SiGe (F-43m) with Cd on 3.12% of the Si sites (7.3×10²⁰ cm⁻³), ordered alloy, periodic array of neutral dopants, at the undoped r2SCAN lattice, no spin-orbit coupling by LAK on r2SCAN geometries (remark: not checked against measurements; its carriers are neither clearly free nor bound; the valence band edge is ill-defined) -> theoretical average minority-spin in-gap impurity band energy relative to the VBM 0.28 eV, theoretical E_min − EV for the minority-spin impurity band in the band gap 0.12 eV, theoretical top of the minority-spin in-gap impurity band relative to the VBM 0.52 eV, fractional occupancy of the in-gap impurity band in the minority-spin channel 12 %, in-gap IB weight on Cd (minority spin, ↓) 15 %, contribution of the atoms neighboring Cd to the minority-spin in-gap impurity band 34 %
AlN (P63mc) with Se on 6.25% of the N sites (3.0×10²¹ cm⁻³), periodic array of neutral dopants, at the undoped r2SCAN lattice, no spin-orbit coupling by HSE06 on r2SCAN geometries (remark: not checked against measurements; the structure may be peculiar to so small a cell) -> theoretical average minority-spin in-gap impurity band energy relative to the VBM 0.26 eV, theoretical E_min − EV for the minority-spin impurity band in the band gap -0.24 eV, theoretical top of the minority-spin in-gap impurity band relative to the VBM 0.61 eV, fractional occupancy of the in-gap impurity band in the minority-spin channel 100 %, in-gap IB weight on Se (minority spin, ↓) 37 %, contribution of the atoms neighboring Se to the minority-spin in-gap impurity band 10 %